r²SCAN predicts that the Si-C pair (Si on Cu's site and interstitial C) in cubic Cu (No. 225) (supercell: 108 sites, separation: 1.84 Å, shared host neighbors: none, Cu neighbors of C: 5) has a V_rel(pair) − ΣV_rel(isolated defects) of -0.1 Å3, a greatest distance moved by a host atom of 0.15 Å, a QTAIM atomic charge q(Si) of 0.88 e, a minimum Si-Cu distance of 2.37 Å, an off-center displacement of Si of 0.30 Å and a QTAIM atomic charge q(C) of -1.48 e.